Formula & Case & Method & Electronic density of states near the Fermi level (within about 0.2 eV) [states/eV per atom] & Fermi velocity averaged over the Fermi surface [10⁵ m/s] & Degree of spin polarisation around E$_{F}$ [%] & Maximum local spin moment [μ_B] & measured \\
\hline
L21 Co$_{2}$MnGa & -2.4% uniaxial strain along [110] & LDA (VWN) & 0.559 & 1.825 & 79.29 & 2.549 & unstrained Co2MnGa (L21, Fm-3m): ordered moment = 3 μB (for Mn) \\